RPBE-D3//r2SCAN+rVV10 predicts that NH2 adsorbed on amorphous SiO2 with 4.1 OH per nm² (coverage 0.69 per nm², intact) (remark: the same calculation in r2SCAN+rVV10 missed its lab check; one small patch, and a learned potential made the glass; the surface is metastable, as it has a lower form) has a binding energy to the surface (negative if bound) of -0.68 eV.
r2SCAN+rVV10 predicts that (benzene)(1,3-cyclohexadiene)ruthenium adsorbed on Si(100)-(2×1), with one Cl on each dimer atom (coverage 0.85 × 10¹⁴ cm⁻², molecular state) (remark: not checked against measurements; the gap nearly closes, so it's sensitive to the cell and method) has a binding energy to the surface (negative if bound) of -0.60 eV.